Computed values

In2Ga2Al3N7 (R3m, #160) by MACE-MPA-0 (machine-learned potential) => arithmetic mean of the Voigt and Reuss shear moduli 83.66 GPa, polycrystalline Young's modulus (Hill) 213.7 GPa, elastic stiffness c11 305.6 GPa, elastic stiffness c12 101.0 GPa, elastic stiffness c13 74.34 GPa, elastic stiffness c33 328.4 GPa
Cr2Pd3Pt3 (Fmmm) by r²SCAN (remark: doubtful: a label or description may not fit the structure that was computed) => orbital part of the moment on the most strongly magnetic element 0.080 Bohr magnetons
Pd5BiSe2 (I4/mmm), sheet, 1 layer by r²SCAN-L => electron work function 4.7 eV
cubic barium zirconate, Si at the O position, with 8.33% silicon by PBEsol+SOC => net spin magnetic moment per cell 1.999 Bohr magnetons, max. atomic spin moment ms 0.448 Bohr magnetons, maximum magnitude of the site-projected orbital moment 0.002 Bohr magnetons
L21 TiCu2Al by OFR2 (remark: doubtful: it includes the strain energy of another functional's geometry) => formation energy from the elements -0.3 eV per atom
ordered Mg0.4Cd0.2Zn0.4O (I-4m2, #119), Au at the Mg position, 1 of 10 replaced by HISS => calculated energy separation between the highest filled and lowest empty states 1.425 eV, net spin magnetic moment per cell 1 Bohr magnetons, max. atomic spin moment ms 0.336 Bohr magnetons
(10-10) Sc2SiTe surface (R-3m, #166), 5.7 Å thick layer by r²SCAN+SOC => DOS near EF (about ±0.2 eV) 0.891 states/eV per atom
LaSc2Ni (P4/mmm, #123), Mn at the Ni position, 1 of 8 replaced by MS-PBEl (remark: doubtful: it includes the strain energy of another functional's geometry) => substitutional energy 1.3 eV
(1 0 1) LaRu2Sb2 surface (I4/mmm, #139), 12.3 Å thick layer by r²SCAN => electron work function 4.5 eV
Hf3Ti3CoSb2 (P-62m, #189) by GGA-PBEsol => formation energy from the elements -0.5 eV per atom
Sb2WO6 (C2/m) by GGA-PBEsol => mean Sb–neighbor distance (6 nearest neighbors) 2.368 Å
ordered Sn3SbTe0.5Se1.5 (P-1, #2), Cl at the Se position (site 2 of 2), 1 of 9 replaced by r²SCAN+rVV10+SOC (remark: doubtful: the cells may differ in a second way, such as a distortion that only some of them made, so their differences needn't come from the stated change) => DOS near EF (about ±0.4 eV) 0.348 states/eV per atom
ordered Sn0.5Ge0.5 (R3m, #160), neutral vacant Sn site (site 5 of 7), simulation box of 42 atoms by r²SCAN => DOS near EF (about ±0.4 eV) 0.197 states/eV per atom
ordered Sr0.5Ca0.5PdP (Pmm2, #25) by r²SCAN+SOC => calculated E_gap 0.0 eV
gray antimony (Sb), substitutional Sc, with 1.85% scandium by GGA-PBEsol (remark: doubtful: the k-mesh, or the interpolation on it, may be too coarse) => DOS near EF (about ±0.4 eV) 0.249 states/eV per atom
Cu2InSeS2 (Cc), Te substituting for Se, 1 in 6 by r²SCAN => substitutional energy 0.5 eV